Calculated properties

Formula & Case & Theory & Remark & Integrated IR intensity of a single line as high as the loss peak, per cell [km/mol] \\
\hline
(101) surface of α-cristobalite SiO$_{2}$ with 4.9 Q³ silanols/nm² & loss peak (mostly the O-H stretch of OH bonded to Hf; the higher in wavenumber of 2 such) in the infrared difference spectrum (after less before, reacting groups only, field normal to the surface, 20 cm-1 line width) of the step Hf-O-H* + SiH(NMe2)3 → Hf-O-SiH(NMe2)2* + HNMe2 (earlier: HfCl4 binds at O-H and loses Cl as HCl, then H2O replaces the grafted group's Cl with OH, releasing HCl (three times)), supercell cross-section 1.6 nm² & r²SCAN+rVV10 & not checked against measurements; the product may have lower forms & 100 \\